Calculations on Ta₉S [P4/nmm, No. 129] with r²SCAN yield an ionisation energy of a free-standing layer of 3.97 eV, a vacuum potential step across an isolated monolayer of 0.00 eV, a computed bulk-to-monolayer band-gap widening of 0.00 eV, a net magnetic moment per unit area of a freestanding monolayer of 0 μB per nm² and an area-normalized exfoliation energy of 13.2 meV/Å². With rev-vdW-DF2, we obtain for Cu₃Ga₇Al₄(NH₃)₄Se₁₈ [C2, No. 5] an ionisation energy of a free-standing layer of 2.23 eV, a vacuum potential step across an isolated monolayer of 0.00 eV, a computed bulk-to-monolayer band-gap widening of -0.13 eV, a net magnetic moment per unit area of a freestanding monolayer of 0 μB per nm² and an area-normalized exfoliation energy of 24.8 meV/Å². With r²SCAN+D4, we obtain for CdI2-type zirconium(IV) telluride an ionisation energy of a free-standing layer of 4.95 eV, a vacuum potential step across an isolated monolayer of 0.00 eV, a computed bulk-to-monolayer band-gap widening of 0.00 eV, a net magnetic moment per unit area of a freestanding monolayer of 0 μB per nm² and an area-normalized exfoliation energy of 16.0 meV/Å².